Simulation summary

| Formula | Space group | System | Theory | Remark | Atomic volume [Å³/atom] |
|---|---|---|---|---|---|
| N4TiVZr | Cmc21 | - | GFN1-xTB (tight binding) | doubtful: it relaxed to a cell whose proportions differ from the given one's by over 8% | 8.7 |
| ordered In0.5Al0.5P0.25As0.75 | Cmmm | under an applied pressure of 4 GPa | mBEEF | - | 19.1 |
| AlGaSSe2 | Cm | ordered, space group Cm, 57% unlike pairs | hybrid DFT (HSE06) | - | 24.5 |
| C5MoSi4 | R3m | - | MACE-MPA-0 (machine-learned potential) | - | 10.9 |
| Br6RbV | F-43m | - | vdW-DF-cx | - | 31.4 |
| GeHfTi | P-62m | ε_[11-20] = -1%, uniaxial | DFT (PBEsol) | - | 17.2 |
| Co3Ni2PtW2 | Pmm2 | ε_[001] = +1.5%, uniaxial | DFT (r2SCAN) | - | 12.2 |
| FePd3 | P4/mmm | - | EAM (force field) | - | 14.0 |
| F6LiRbSn | P312 | - | DFT (r2SCAN) | - | 16.7 |
| zincblende Si0.5Ge0.5 | - | ε_[001] = -3.6%, uniaxial | DFT (LDA) | - | 20.4 |
| vacancy-ordered double perovskite Br6Cs2Sn | - | - | DFT (r2SCAN) | - | 36.7 |
| Al2Ir3Ta | P4/mmm | - | DFT (PBEsol) | - | 14.1 |
| CoGe4Pt7 | Pm | +1% (001) biaxial strain | DFT (PBEsol) | - | 14.8 |
| LaNbP2 | R-3m | - | DFT (PBEsol) | - | 20.0 |
| Ga6AlPSb6 | Imm2 | - | PET-OMAD-S (machine-learned potential) | - | 27.1 |
| InMnTi2 | P4/mmm | under an applied pressure of 4 GPa | MACE-MPA-0 (machine-learned potential) | doubtful: it relaxed to a cell whose proportions differ from the given one's by over 8% | 15.6 |